orthorhombic Cr₄OS₃Cl₄ (Pmm2, no. 25) by LDA → magnetic moment 1.00 μB/atom
monoclinic NbTi₃O₈ (C2/m, no. 12), -0.75% (001) biaxial strain by PBE → a-axis lattice constant 9.342 Å, unit cell dimension b 5.941 Å, lattice constant c 4.748 Å, D_calc 4.593 g cm⁻³, mean nearest-neighbour distance 1.979 Å, minimum distance from Nb to its nearest neighbors 1.995 Å